DFT results

Task: estimate the rev-vdW-DF2//r2SCAN+rVV10 result for the reaction [C4H7O]* + MoCl5 → Cl* + [C4H7O]MoCl4* at a full inhibitor layer of butanal (bound by butanal → C4H7O* + ½ H2; 5.4 per nm²) on clean (111) surface of platinum (1.67 nm² cell) (remark: not checked against measurements; an unconfirmed saddle; the adsorbed precursor is ionized, so this holds only at about one per cell; the reference layer relaxed to a lower form).
Answer: activation barrier from the adsorbed state 2.19 eV

Q: What does transition-state theory on r2SCAN+rVV10 give for the reaction Si-H* + MoOCl4 → Si-MoOCl3* + HCl on H/Si(110) (1 H on each first-layer Si) (1.25 nm² cell, gas at 10 Pa) (remark: this method missed its lab check on sticking probabilities; a lower path may exist; a spin crossing wasn't calculated; its electronic state is in doubt)?
A: The lg(k_rev/s⁻¹), T = 250 °C is 11.1 and the log10 of the reactive sticking probability at 250 °C is -9.6.

Task: estimate the transition-state theory on rev-vdW-DF2//r2SCAN+rVV10 result for the reaction O-H* + Hf(NMe2)4 → O-Hf(NMe2)3* + HNMe2 (Hf(NMe2)4 = tetrakis(dimethylamido)hafnium) at a full inhibitor layer of bis(dimethylamino)dimethylsilane (bound by SiMe2(NMe2)2 + H* → SiC4H12N* + C2H7N; 1.9 per nm²), less one molecule per cell, on disordered RuO2 layer on Ru(0001), with 3.8 OH per nm² (a model of ruthenium's native oxide) (1.57 nm² cell, gas at 10 Pa) (remark: not checked against measurements; from a constrained structure, not a true saddle; its electronic state is in doubt; one patch of a glass that a learned potential made; the products lie above the transition state; with estimated vibrations).
Answer: common logarithm of the net per-site reaction rate in s⁻¹ at 150 °C, competition from other reactions ignored 4.1, common logarithm of the net per-site reaction rate in s⁻¹ at 250 °C, competition from other reactions ignored 4.1 and common logarithm of the net per-site reaction rate in s⁻¹ at 350 °C, competition from other reactions ignored 4.0

Task: estimate the transition-state theory on r2SCAN+rVV10 result for the reaction butanal → C4H7O* + H* (by C-H scission, on the surface's metal atoms) on bare TaN(100) (cubic, distorted) (1.54 nm² cell, gas at 10 Pa) (remark: this method missed its lab check on sticking probabilities; a bond of the adsorbed molecule is much longer than in the gas; a lower path may exist; a structure isn't fully relaxed; assumes that the H is carried off; its electronic state is in doubt; the ideal slab's distortion is peculiar to this cell; with estimated vibrations).
Answer: common logarithm of the net per-site reaction rate in s⁻¹ at 150 °C, competition from other reactions ignored -0.7, common logarithm of the net per-site reaction rate in s⁻¹ at 250 °C, competition from other reactions ignored 2.2, common logarithm of the net per-site reaction rate in s⁻¹ at 350 °C, competition from other reactions ignored 3.9 and common logarithm of the net per-site reaction rate in s⁻¹ at 450 °C, competition from other reactions ignored 4.3

Task: estimate the transition-state theory on rev-vdW-DF2//r2SCAN+rVV10 result for the reaction MoO2Cl2 → MoOCl* + O* + Cl* (in which further bonds part too) on bare W-terminated (0001) WC (0.88 nm² cell, gas at 10 Pa) (remark: this method missed its lab check on sticking probabilities; a bond of the adsorbed molecule is much longer than in the gas; a lower path may exist; a lower, reacted state exists; a structure isn't fully relaxed; other bonds change too; with estimated vibrations).
Answer: log10 of the first-order rate constant for reaction of the adsorbed species, in s⁻¹, at 250 °C 2.7

Q: What does transition-state theory on HSE06-D3(BJ)//r2SCAN+rVV10 give for the reaction O-H* + Hf(NEtMe)4 → O-Hf(NEtMe)3* + HNEtMe (Hf(NEtMe)4 = tetrakis(ethylmethylamido)hafnium) at a full inhibitor layer of ethanol (bound by EtOH + OH* → C2H5O* + H2O; 5.9 per nm²), less one molecule per cell, on amorphous HfO2 with 6.7 OH/nm² (1.19 nm² cell, gas at 10 Pa) (remark: not checked against measurements; crowded by its periodic images; one patch of a glass that a learned potential made; with estimated vibrations)?
A: The common logarithm of the net per-site reaction rate in s⁻¹ at 150 °C, competition from other reactions ignored is -22.6, the common logarithm of the net per-site reaction rate in s⁻¹ at 250 °C, competition from other reactions ignored is -19.7 and the common logarithm of the net per-site reaction rate in s⁻¹ at 350 °C, competition from other reactions ignored is -17.7.

Task: estimate the r2SCAN+rVV10 result for the reaction Ru(chd)(CO)3 → Ru(chd)(CO)2* + CO* (Ru(chd)(CO)3 = tricarbonyl(1,3-cyclohexadiene)ruthenium) on clean (0001) surface of cobalt (0.84 nm² cell) (remark: not checked against measurements; a structure isn't fully relaxed).
Answer: ΔEr for forming the adsorbed products from the non-interacting reactants, with the surface annealed -3.29 eV

Q: What does transition-state theory on optB88-vdW//r2SCAN+rVV10 give for the reaction Ru(EtCp)(dmpd) → C14H19Ru* + H* (by C-H scission; Ru(EtCp)(dmpd) = (2,4-dimethylpentadienyl)(ethylcyclopentadienyl)ruthenium) at a full inhibitor layer of 3-hexyne (bound by hexyne → C6H9* + ½ H2; 2.7 per nm²) on clean (111) surface of copper (1.48 nm² cell, gas at 10 Pa) (remark: not checked against measurements; an unconfirmed saddle; the inhibitors move aside, over an unknown barrier; with estimated vibrations)?
A: The activation energy for reaction out of the adsorbed state from the Arrhenius equation at 250 °C is 1.72 eV, the log10 of the first-order rate constant for reaction of the adsorbed species, in s⁻¹, at 250 °C is -2.5 and the log10 of the reactive sticking probability at 250 °C is -14.5.

Task: estimate the r2SCAN+rVV10 result for the reaction [C4H7O]* + MoF6 → F* + [C4H7O]MoF5* at a full inhibitor layer of butanal (bound by butanal → C4H7O* + ½ H2; 5.9 per nm²), less one molecule per cell, on clean (110) surface of molybdenum (1.54 nm² cell) (remark: not checked against measurements; from a constrained structure, not a true saddle).
Answer: saddle-point energy relative to the isolated reactants -1.24 eV

Q: What does transition-state theory on HSE06-D3(BJ)//r2SCAN+rVV10 give for the reaction [C2H5O]* + Ru(EtCp)2 → EtCp* + [C2H5O]Ru(EtCp) (Ru(EtCp)2 = bis(ethylcyclopentadienyl)ruthenium) at a full inhibitor layer of ethanol (bound by EtOH + OH* → C2H5O* + H2O; 3.4 per nm²), less one molecule per cell, on amorphous MoO3 with 4.1 OH per nm² (a model of molybdenum's native oxide) (1.46 nm² cell, gas at 10 Pa) (remark: not checked against measurements; no saddle was found; one patch of a glass that a learned potential made; the adsorbed precursor is ionized, so this holds only at about one per cell; the products lie above the transition state; with estimated vibrations)?
A: The common logarithm of the net per-site reaction rate in s⁻¹ at 150 °C, competition from other reactions ignored is -25.2, the common logarithm of the net per-site reaction rate in s⁻¹ at 250 °C, competition from other reactions ignored is -19.6 and the common logarithm of the net per-site reaction rate in s⁻¹ at 350 °C, competition from other reactions ignored is -15.9.

Q: What does transition-state theory on optB88-vdW//r2SCAN+rVV10 give for the reaction O-H* + Hf(OiPr)4 → O-Hf(OiPr)3* + iPrOH (Hf(OiPr)4 = tetraisopropoxohafnium) on TiN(111) with θ(O) = 1 at the next N sites and θ(H) = 1/3 on top of the O (1.62 nm² cell, gas at 10 Pa) (remark: r2SCAN+rVV10 missed its lab check on sticking probabilities; a lower path may exist)?
A: The activation energy for reaction out of the adsorbed state from the Arrhenius equation at 250 °C is 0.10 eV, the log10 of the first-order rate constant for reaction of the adsorbed species, in s⁻¹, at 250 °C is 11.5 and the log10 of the reactive sticking probability at 250 °C is 0.0.

Task: estimate the r2SCAN+rVV10 result for the reaction [C6H6N]* + CCTBA → [C6H6N]Co2(CO)5(C6H10)* + CO (CCTBA = dicobalt hexacarbonyl tert-butylacetylene) at a full inhibitor layer of aniline (bound by aniline → C6H6N* + ½ H2; 1.9 per nm²) on bare Ru(0001) (1.57 nm² cell) (remark: not checked against measurements; a spectator ligand has slipped on or left its metal).
Answer: reaction energy to the adsorbed products, relative to the separated reactants -1.55 eV and overall energy change of reaction from isolated reactants to isolated products 0.63 eV

Task: estimate the transition-state theory on r2SCAN+rVV10 result for HfCl4 adsorbed on a full inhibitor layer of imidazole (bound by imidazole → C3H3N2* + ½ H2; 6.1 per nm²) on clean (110) surface of tungsten (1.48 nm² cell) (remark: not checked against measurements; with estimated vibrations).
Answer: Arrhenius activation energy Ea,des for desorption of the intact molecule, T = 250 °C 1.09 eV, log10 of the prefactor of molecular desorption in s⁻¹ at 250 °C 18.3, log10 k_des (k_des in s⁻¹) for desorption of the intact molecule at 150 °C 5.3, log10 k_des (k_des in s⁻¹) for desorption of the intact molecule at 250 °C 7.8 and log10 k_des (k_des in s⁻¹) for desorption of the intact molecule at 350 °C 9.5

Q: What does transition-state theory on optB88-vdW//r2SCAN+rVV10 give for the reaction HfCl4 → HfCl3* + Cl* on bare β-Mo2N(001) (1.44 nm² cell, gas at 10 Pa) (remark: r2SCAN+rVV10 missed its lab check on sticking probabilities; its electronic state is in doubt; r2SCAN+rVV10's magnetism here may be an artefact; the product is barely a minimum; the slab has a lower form)?
A: The lg(k_rev/s⁻¹), T = 250 °C is 12.7.

Q: What does transition-state theory on ωB97M-V//r2SCAN+rVV10 give for tris(acetylacetonato)rhodium adsorbed on a-Si3N4 with 4.3 NH2/nm² and 4.3 NH/nm² (2.33 nm² cell) (remark: not checked against measurements; one patch of a glass that a learned potential made; the slab has a lower form)?
A: The Arrhenius activation energy Ea,des for desorption of the intact molecule, T = 250 °C is 1.08 eV, the log10 k_des (k_des in s⁻¹) for desorption of the intact molecule at 150 °C is 6.4, the log10 k_des (k_des in s⁻¹) for desorption of the intact molecule at 250 °C is 8.9, the log10 k_des (k_des in s⁻¹) for desorption of the intact molecule at 350 °C is 10.6 and the log10 k_des (k_des in s⁻¹) for desorption of the intact molecule at 450 °C is 11.7.

Task: estimate the transition-state theory on HSE06-D3(BJ)//r2SCAN+rVV10 result for (ethylcyclopentadienyl)(pyrrolyl)ruthenium adsorbed on a full inhibitor layer of (dimethylamino)trimethylsilane (bound by SiMe3(NMe2) + H* → SiC3H9* + C2H7N; 2.8 per nm²) on amorphous SiO2 with 4.1 OH per nm² (1.45 nm² cell, gas at 10 Pa) (remark: not checked against measurements; one patch of a glass that a learned potential made; the slab has a lower form; with estimated vibrations).
Answer: log10 of the fractional coverage of physisorbed or chemisorbed intact molecules in equilibrium with the gas at 250 °C, not counting reactions -8.4